Task: estimate the PET-OMAD-S (machine-learned potential) result for the (10-10) facet of HgZnSe2 [P63mc] (t_film = 3.7 Å).
Answer: surface energy γ 0.23 J/m²

Q: What does r²SCAN give for the (110) facet of Cs2BrI [P4/mmm] (t_film = 6.2 Å)?
A: The surface energy γ is 0.14 J/m².